Computed values

Ta4C3N [P63/mmc] by r²SCAN -> crystal density 14.56 g/cm³, energy above the convex hull of competing phases 28 meV atom⁻¹, cohesive energy 8.26 eV per atom, density of states at the Fermi level 0.29 per eV per atom
CuMg31Ti7NbN32 [P1] by r2SCANh -> mean atomic volume 11.8 Å^3/atom
Bi2AuTe5 [R-3m] by r2SCAN+rVV10 -> net spin moment 0.00 μB per atom
Pd5Au4In [Cmmm], (1 0 0) slab by r²SCAN -> surface energy σ 1.36 J/m²
Ba4IrPb12 [Im-3m] by r²SCAN -> crystal density 9.89 g/cm³, energy above the convex hull of competing phases 63 meV atom⁻¹, cohesive energy 3.29 eV per atom, density of states at the Fermi level 0.51 per eV per atom
HfGe2 [P-4m2] by r²SCAN -> crystal density 9.92 g/cm³, cohesive energy 5.10 eV per atom, density of states at the Fermi level 0.372 per eV per atom
CuZr2O5 [P-1] by r2SCAN+U+rVV10 -> crystal density 5.91 g/cm³, energy above the convex hull of competing phases 64 meV atom⁻¹
Zr3TiSn4O12 [P1] by r²SCAN -> crystal density 5.77 g/cm³, energy above the convex hull of competing phases 55 meV atom⁻¹, cohesive energy 6.13 eV per atom
Cd4Ta2O9 [P21/c], F substituting for O (FO) by a hydrogen-like model (on r2SCAN's band mass) (remark: a hydrogen-like estimate) -> deepest defect transition level measured from the nearer of the VBM and CBM (HSE06) 0.00 eV, HSE06 depth of the F donor level below the CBM 0.00 eV
In2Nb4N3 [R-3m] by r²SCAN -> mean atomic volume 14.0 Å^3/atom
kesterite Cu2ZnSiS4 [I-4] by r²SCAN -> net spin moment 0.00 μB per atom
Cu4BC3N2 [P3m1] by r2SCAN+rVV10 -> mean atomic volume 8.7 Å^3/atom
Nd6Mg23Si [Fm-3m] by r²SCAN (remark: 4f levels left out) -> calculated electronic band gap 0.00 eV
MnZr4N5 [I4/m], neutral N vacancy (VN) by r²SCAN -> total magnetic moment difference (cell with one vacancy minus perfect cell) 0.00 Bohr magnetons
(CO2)2(SO3) [C2] by r2SCAN+rVV10 -> bulk elastic modulus 11 GPa
SrY2Sc2HfO6(O2)3 [Cm] by r²SCAN -> ΔE_f -3.05 eV per atom